With DFT (LDA), we obtain for InZr₂C MAX phase a DOS within ~0.4 eV of EF of 0.335 states/eV per atom. With SevenNet-0 (machine-learned potential), we obtain for a (100)-oriented Fe₂SrAs₂ surface (I4/mmm, #139) (slab thickness = 6.0 Å) an E_surf of 1.14 J/m². Calculations on ZnCdBe₂Te₄ (Cm, #8) with DFT-PBEsol yield an average volume per atom of 26.1 Å³/atom. With DFT (LDA), we obtain for NiPtCu₄Fe₂ (Amm2, #38) a DOS within ~0.4 eV of EF of 0.845 states/eV per atom, a spin polarization ratio near the Fermi energy of -62.16 % and a maximum spin magnetic moment on a single atom of 2.816 Bohr magnetons. Calculations on a (010)-oriented SiO₂ surface (Pna2₁, #33) (slab thickness = 14.3 Å) with DFT-PBE yield an E_surf of 1.87 J/m². As measured, SiO2 (amorphous) has a mean surface energy of 0.27 J/m² (surface enthalpy). Calculations on Hg_Zn in ZnGeSb₂ (P-4m2, #115) (site fraction 1/8) with DFT-PBE yield a lattice parameter a of 4.350 angstrom, a unit cell dimension c of 5.502 angstrom, a mean distance between the dopant and its 8 nearest neighbours of 3.072 angstrom and a relative change in volume per atom of 0.742 %. With PW91, we obtain for a (110)-oriented ordered CuIn₀.₅Al₁.₅ surface (Fmm2, #42) (slab thickness = 4.4 Å) (remark: doubtful: it includes the strain energy of another functional's geometry) an E_surf of 0.98 J/m². Calculations on a neutral Si-on-S antisite in GeSiS4 (I-4) (30-atom cell) with DFT-PBE yield an avg. 1NN radial relaxation around the defect (+ outward, − inward) of -0.141 angstrom and a maximum host-atom displacement of 0.786 angstrom.